First-principles data

Crystal & Symmetry & System & Method & Result & experiment \\
\hline
Pb3SnSeTe3 & P4/mmm & +0.5% uniaxial strain along [110] & LDA & cell volume per atom 30.6 Å3/atom & - \\
Cd2V2O7 & C2/m & -3.6% biaxial strain in the (001) plane & HSE06 & calculated band gap E$_g$ 3.86 eV & - \\
YInGa$_4$N$_6$ & Cm & - & PET-MAD-S 1.6+D3(BJ) (machine-learned potential) & formation energy -0.79 eV per atom & - \\
TaNbO5 & Pmn21 & +3% uniaxial strain along [001], other dimensions held & r2SCAN & mean nearest-neighbour (NN) spacing 1.891 Å; minimum distance from O to its nearest neighbors 1.798 Å; longest O bond length in the first coordination shell 2.313 Å & - \\
KTaO3 & Pm-3m & -2% biaxial strain in the (001) plane & PET-OMat-S (machine-learned potential) & lowest zone-centre optic mode frequency (negative when imaginary) -141.9 cm⁻¹ & - \\
SnGeSe4 & P-3m1 & -1.2% uniaxial strain along [0001] & r2SCAN+D3(BJ) & a 3.716 Å; c 12.19 Å; density 5.775 g/cm3; mean nearest-neighbour (NN) spacing 2.638 Å; minimum distance from Sn to its nearest neighbors 2.682 Å; longest Sn bond length in the first coordination shell 2.682 Å & - \\
Si3CO8 & C2 & -1.5% biaxial strain in the (001) plane & PBE0@PBE & calculated direct gap E$_g$,dir 8.740 eV & - \\
CoAl3 & P4/mmm & - & MACE-MPA-0 (machine-learned potential) & compression modulus 92 GPa & - \\
PtNi5 & Cmmm & +2% uniaxial strain along [001] & BLYP & near-Fermi-level density of states (DOS, window half-width ≈ 0.2 eV) 1.627 states/eV per atom; spin polarization around the Fermi energy -76.97 %; maximum atom-resolved spin moment 0.680 μ_B & - \\
CrTiSiN & R3m & +1% biaxial strain in the (0001) plane & PBEsol & near-Fermi-level density of states (DOS, window half-width ≈ 0.2 eV) 0.916 states/eV per atom; mean Fermi velocity ⟨v$_F$⟩ 2.174 10⁵ m/s; spin polarization around the Fermi energy 1.94 %; maximum atom-resolved spin moment 0.530 μ_B; ΔE vs. the undeformed cell 1.477 meV atom⁻¹; average in-plane normal stress (+ tensile, − compressive) 2.546 GPa & - \\
ZrNbF$_6$ & Fm$\bar{3}$m & - & PBE+U & near-Fermi-level density of states (DOS, window half-width ≈ 0.2 eV) 1.074 states/eV per atom & - \\
titanium aluminide & Pnma & - & PBEsol & density 3.924 g/cm3; mean nearest-neighbour (NN) spacing 2.711 Å; a 5.205 Å; lattice parameter b 4.482 Å; c 5.430 Å; average distance from the Al site to its 2 nearest neighbors 2.714 Å & TiAl (P4/mmm): density 3.9 g/cm³ \\